## In0.68Ge0.19Zn0.13O1.53 glass
r2SCAN+rVV10 results
remark: a learned potential made the glass
Cahill-Pohl minimum thermal conductivity at 300 K: 0.89 W/(m K)
Cahill-Pohl minimum thermal conductivity at high temperature: 0.99 W/(m K)
longitudinal speed of sound: 4.95 km/s
transverse speed of sound: 2.43 km/s

## Zr0.37Hf0.27Ti0.19La0.17O1.92 glass
r2SCAN+rVV10 results
remark: a learned potential made the glass
Cahill-Pohl minimum thermal conductivity at 300 K: 0.96 W/(m K)
Cahill-Pohl minimum thermal conductivity at high temperature: 1.1 W/(m K)
longitudinal speed of sound: 5.31 km/s
transverse speed of sound: 2.71 km/s

## Zn0.55In0.16Sn0.15Si0.14O1.37 glass
r2SCAN+rVV10 results
remark: a learned potential made the glass
Cahill-Pohl minimum thermal conductivity at 300 K: 0.96 W/(m K)
Cahill-Pohl minimum thermal conductivity at high temperature: 1.1 W/(m K)
longitudinal speed of sound: 5.14 km/s
transverse speed of sound: 2.63 km/s

## C4H glass (2.310 g/cc)
r2SCAN+rVV10 results
remark: a learned potential made the glass
Cahill-Pohl minimum thermal conductivity at 300 K: 1.9 W/(m K)
Cahill-Pohl minimum thermal conductivity at high temperature: 4.0 W/(m K)
longitudinal speed of sound: 12.2 km/s
transverse speed of sound: 7.12 km/s